DFT results

crystal  case  method  remark  Arrhenius activation energy for molecular desorption (250 °C) [eV]  log10 of the first-order rate constant for molecular desorption in s⁻¹ at 150 °C  log10 of the first-order rate constant for molecular desorption in s⁻¹ at 250 °C  log10 of the first-order rate constant for molecular desorption in s⁻¹ at 350 °C
amorphous SiO2 with 4.1 OH per nm²  dichlorobis(cyclopentadienyl)hafnium adsorbed on a full inhibitor layer of acetic acid (bound by AcOH + OH* → C2H3O2* + H2O; 3.4 per nm²), less one molecule per cell,, 1.45 nm² cell  transition-state theory on ωB97M-V//r²SCAN+rVV10  not checked against measurements; one patch of a glass that a learned potential made; the slab has a lower form; with estimated vibrations  0.95  6.3  8.5  9.9
amorphous Si3N4 with 4.3 NH2 and 4.3 NH per nm²  (cyclopentadienyl)tris(dimethylamido)hafnium adsorbed on a full inhibitor layer of acetic acid (bound by AcOH + NH2* → C2H3O2* + NH3; 4.3 per nm²), 1.16 nm² cell  transition-state theory on ωB97M-V//r²SCAN+rVV10  not checked against measurements; one patch of a glass that a learned potential made; the slab has a lower form; with estimated vibrations  0.89  8.5  10.6  11.9